NiAu4Cd (P4/mmm) / r2SCAN / heat of formation -0.03 eV atom⁻¹
Ir₅Au (P4/mmm) / SG4 / frequency of the lowest Γ-point optical mode (negative values denote imaginary frequencies) 69.29 cm^-1
TaRuIrCu (Pmmm) / WC / calculated bandgap 0.00 eV
SrGeF₆ (strontium hexafluorogermanate) (Fm3̄m), biaxially strained by +1.2% in the (111) plane / HSE06 / calculated Eg (direct) 8.642 eV / E_strain 0.653 meV/atom / mean in-plane stress σ∥ (positive = tensile) 0.468 GPa
SrIrZnGa (R3m) / PBEsol / elastic stiffness coefficient c13 29.83 GPa / elastic stiffness coefficient c33 95.36 GPa / elastic stiffness coefficient c44 14.68 GPa / isotropically averaged Drude plasma energy 4.308 eV / Drude plasma frequency for light polarized in the basal plane 5.086 eV / ⟨ρλ⟩ (orientational average) 15.67 10⁻¹⁶ Ω m²
Ga₄PSb₃ (R3m) / HSE06 / heat of formation -0.25 eV atom⁻¹
Pb₂C (I4̄m2) / LAK (remark: doubtful: it includes the strain energy of another functional's geometry) / heat of formation 1.07 eV atom⁻¹
PNO₂F₆ (C2/m), at 3 GPa / rVV10 / V/N 10.7 Å^3/atom
BeZnSTe (R3m), +1.6% [0001] uniaxial strain / PBEsol / V/N 21.0 Å^3/atom
arsenopyrite-type iridium pernitride, biaxially strained by +2.4% in the (010) plane / r2SCAN / V/N 9.5 Å^3/atom
Al2Te3 (Cc) / r2SCAN / average distance from Te to its 2 nearest neighbors 2.632 Å
TiPtAl₂ (P4/mmm) / mBEEF / V/N 14.8 Å^3/atom
ZrSnPtS₆ (P3m1) / r²SCAN+D3(BJ) / me* 0.59 m0
FeV₂S₆ (C2/m) / HSE06+D3(BJ) / calculated bandgap 0.00 eV
PtPdS₄ (P2₁/c) / HSE06 / calculated Eg (direct) 1.988 eV
SrH₂Se₂ (C2/m) / CAM-B3LYP / calculated bandgap 6.78 eV